{"formula": "monoclinic LiMgZn3P3", "sg": "Cm", "xc": "r2SCAN+rVV10, under hydrostatic pressure", "bulk modulus under hydrostatic pressure [GPa]": 72}